Zr3Co2Ru in P4/mmm was studied in r²SCAN, where its Co atomic magnetic moment μ(Co) equals 1.51 μB.

Within r2SCAN+rVV10, triclinic C<sub>6</sub>H<sub>4</sub>O<sub>2</sub>NCl in P-1, triclinic is found to have a formation enthalpy of -0.33 eV atom⁻¹.

Within r2SCAN+U shifted to the HSE06 gap, Ba2CeNbO6 in I4/m is found to have a calculated absorption onset energy minus bandgap of 2.40 eV, a direct absorption onset at α = 10 μm⁻¹ of 5.85 eV, a 589 nm absorption coefficient due to k-conserving transitions of 0.24 per μm and an ideal PCE at 0.5 μm absorber thickness (direct transitions only) of 5.6 %.

Within r2SCAN+U+rVV10, trigonal Cs<sub>2</sub>LiVCl<sub>6</sub> in P-3m1, trigonal is found to have a Cs 5p PDOS per atom integrated over occupied states of 6.0, a centroid of the occupied Cs 5p PDOS (E<sub>VBM</sub> = 0) of -6.63 eV, a V 3d PDOS per atom integrated over occupied states of 3.4, a centroid of the occupied V 3d PDOS (E<sub>VBM</sub> = 0) of -1.78 eV, a Cl 3p PDOS per atom integrated over occupied states of 5.6 and a centroid of the occupied Cl 3p PDOS (E<sub>VBM</sub> = 0) of -2.14 eV.